First-principles data

We ran DFT (r2SCAN) on TlAc(SeO4)2 (C2/m) and found that its heat of formation is -1.49 eV atom⁻¹.

When LaPt<sub>2</sub>In<sub>2</sub> intermetallic (#139) is calculated with DFT (r2SCAN), the heat of formation is -0.91 eV atom⁻¹.